{"compound": "Fr3Mn2O8", "space_group": "R-3m", "method": "r2SCAN+U", "resistivity times mean free path along worst axis [×10⁻¹⁶ Ω m²]": 143, "spin polarisation of current [%]": 100}
{"compound": "Ga3NiSc", "space_group": "Pnma", "method": "DFT (r2SCAN)", "resistivity times mean free path along worst axis [×10⁻¹⁶ Ω m²]": 39.7}